DFT results

Compound	Space group	Method	Average DOS within approximately ±0.4 eV of the Fermi level [states/eV per atom]
Hf3VC2As2	P3m1	r2SCAN+SOC	0.433